DFT results

RPBE run on Nb at the Σ11 (113)[1-10] symmetric tilt grain boundary in bcc Mo, one solute atom per 0.99 nm² (remark: only its sign in r2SCAN was checked against measurements) finished: change in Griffith work of interfacial separation per solute atom (Rice-Wang, negative if embrittling), solute kept at the site where cleavage finds it = 0.44 eV